formula  case  theory  remark  result
a-HfO₂ slab with 6.7 surface OH per nm²  reaction O-H* + Hf(OiPr)4 → O-Hf(OiPr)3* + iPrOH (Hf(OiPr)4 = tetraisopropoxohafnium) at a full inhibitor layer of bis(dimethylamino)dimethylsilane (bound by SiMe2(NMe2)2 + H* → SiC4H12N* + C2H7N; 1.7 per nm²), less one molecule per cell,, 1.19 nm² supercell, gas pressure 10 Pa  transition-state theory on ωB97M-V//r2SCAN+rVV10  not checked against measurements; crowded by its periodic images; one patch of a glass that a learned potential made; with estimated vibrations  Arrhenius E_a of the reaction from the adsorbed state at 250 °C 0.35 eV; log10 of the rate constant from the adsorbed state in s⁻¹ at 250 °C 9.7
TiN(111), with a full layer of O in the places of the next N, and H on one O in three  reaction O-H* + CoCp(CO)2 → O-Co(CO)2* + CpH (CoCp(CO)2 = dicarbonyl(cyclopentadienyl)cobalt), 0.93 nm² cell, gas at 10 Pa  transition-state theory on rev-vdW-DF2//r2SCAN+rVV10  not checked against measurements; a structure isn't fully relaxed  Arrhenius desorption energy E_des of the gaseous product, T = 250 °C 0.80 eV; 250 °C desorption rate constant of the gaseous product, as log10(k/s⁻¹) 10.1
W(110) with a (2×1) array of threefold-coordinated O adatoms at a coverage of 0.5 ML  MoF6 adsorbed, 1.13 nm² supercell  r2SCAN+rVV10  includes a rearrangement of the surface  d_min(Mo_molecule–W_surface) 3.08 Å
amorphous SiO2 with 4.1 OH per nm²  reaction O-[C3H9Si]* + NiCp2 → O-Ni(C5H5)* + [C3H9Si]C5H5 (NiCp2 = bis(cyclopentadienyl)nickel) at a full inhibitor layer of (dimethylamino)trimethylsilane (bound by SiMe3(NMe2) + H* → SiC3H9* + C2H7N; 2.8 per nm²), 1.45 nm² cell  optB88-vdW//r2SCAN+rVV10  not checked against measurements; its electronic state is in doubt; one patch of a glass that a learned potential made; the slab has a lower form  E(adsorbed products) − E(separated reactants) 1.56 eV
bare Cu(111)  H2O adsorbed on a full inhibitor layer of isopropanol (bound by iPrOH → C3H7O* + ½ H2; 3.4 per nm²), 1.48 nm² cell  transition-state theory on rev-vdW-DF2//r2SCAN+rVV10  r2SCAN+rVV10 missed its lab check on layers' densities and losses  Arrhenius desorption activation energy of the intact molecule at 250 °C 0.19 eV; log10[k_des,mol (s⁻¹)] at 150 °C 11.8; log10[k_des,mol (s⁻¹)] at 250 °C 12.2; log10[k_des,mol (s⁻¹)] at 350 °C 12.5; log10[k_des,mol (s⁻¹)] at 450 °C 12.7
clean ruthenium (0001) surface  reaction C5H9O2* + H2 → tBuCOOH + H* at a full inhibitor layer of pivalic acid (bound by tBuCOOH → C5H9O2* + ½ H2; 3.8 per nm²), 1.57 nm² supercell  rev-vdW-DF2//r2SCAN+rVV10  r2SCAN+rVV10 missed its lab check on layers' densities and losses; a bond of the adsorbed molecule is much longer than in the gas  energy barrier with respect to the adsorbed state 0.66 eV